Calculated properties

| Crystal | Symmetry | Method | Result |
|---|---|---|---|
| Os3C4O4Br8 | P1, No. 1 | r²SCAN+rVV10 | ΔE_f -0.55 eV per atom |
| Nd2Mg3Te5 | P3m1, No. 156 | r²SCAN+rVV10 | volume per atom 32.9 Å³ per atom |
| PbBiTh4N4 | Cmme, No. 67 | r²SCAN+rVV10 | calculated density 9.98 g/cc; E_hull (compound itself excluded from the hull) -5 meV atom⁻¹; energy of cohesion 6.69 eV per atom; total density of states (TDOS) at E_F 0.37 per eV per atom |
| Ruddlesden–Popper Cs2PbI2Cl2 | - | DD-RSH-CAM with spin-orbit coupling | theoretical E_g^dir − E_g (DD-RSH-CAM) 0.00 eV |
| Yb3AgIn2 | P-3m1 | DFT-r2SCAN | bulk modulus B_0 49 GPa |
| calcium nitride fluoride | Fd-3m, No. 227 | DFT-HSE06 | theoretical bandgap energy 3.00 eV |
| LiYbBi | P6_3mc, No. 186 | r²SCAN+rVV10 | ΔE_f -0.89 eV per atom |
| NaSr2Zn2N3 | I4/mmm, No. 139 | DFT-r2SCAN | ΔE_f -0.45 eV per atom |